DFT results

ordered Mg0.75Hg0.25S in Cmmm / PBEsol+D3(BJ) (remark: doubtful) / hole effective mass (harmonic mean over directions) 0.460 m₀
BaK2O8W2 in R-3m / r2SCAN-L (remark: doubtful) / hole effective mass (harmonic mean over directions) 3.990 m₀
AlBaGaS4 in P4/nbm / rev-vdW-DF2 / hole effective mass (harmonic mean over directions) 0.729 m₀
BaClLuO2 in P4mm / PBEsol (remark: doubtful) / hole effective mass (harmonic mean over directions) 1.727 m₀
Cu2LiS3SeV in Cm / r2SCAN (remark: doubtful) / hole effective mass (harmonic mean over directions) 0.812 m₀
wolframite-type GaNbO4 / LDA (remark: doubtful) / hole effective mass (harmonic mean over directions) 2.120 m₀
AsBaBrMg in P4/nmm / vdW-DF-cx (remark: doubtful) / hole effective mass (harmonic mean over directions) 1.568 m₀
RbK3Tl2I6 in C2 / SOGGA / hole effective mass (harmonic mean over directions) 0.830 m₀ / formation energy referenced to the Immm phases of K2TlI3 and Rb2TlI3 0.672 meV atom⁻¹
AsLiRuTi in F-43m / PBEsol / hole effective mass (harmonic mean over directions) 0.774 m₀ / shear modulus (VRH average) 72.04 GPa / E_Hill 188.5 GPa / c11 218.9 GPa / c12 136.8 GPa
FrCsRhF5 in Pmmm / HSEsol / hole effective mass (harmonic mean over directions) 5.011 m₀ / shear modulus (VRH average) 15.17 GPa / E_Hill 38.37 GPa / ω_max(Γ) of the simulation cell 541.1 cm⁻¹ / Voigt-Reuss-Hill Poisson ratio ν_VRH 0.265 / vL (polycrystal) 3.002 km s⁻¹
Mg2Hg2ZnTe5 in R3m / BLYP+D3 / hole effective mass (harmonic mean over directions) 0.163 m₀
Li2NaP2Sc in P-3m1 / mBJ / hole effective mass (harmonic mean over directions) 0.446 m₀
Al2As4MgSn in I-42m / PBEsol / hole effective mass (harmonic mean over directions) 0.190 m₀ / shear modulus (VRH average) 28.76 GPa / E_Hill 74.56 GPa / c11 85.81 GPa / c12 48.64 GPa / c13 48.24 GPa
Cl6CsLaNa2 in R3 / r2SCAN (remark: doubtful) / hole effective mass (harmonic mean over directions) 3.025 m₀
Al2MgSe4 in Cccm / TPSS (remark: doubtful) / hole effective mass (harmonic mean over directions) 0.542 m₀
Au2BaSnTe4 in I222 / GAM (remark: doubtful: it relaxed to a cell whose proportions differ from the given one's by over 8%) / hole effective mass (harmonic mean over directions) 0.935 m₀ / shear modulus (VRH average) 5.61 GPa / E_Hill 14.94 GPa / Voigt-Reuss-Hill Poisson ratio ν_VRH 0.330 / vL (polycrystal) 1.920 km s⁻¹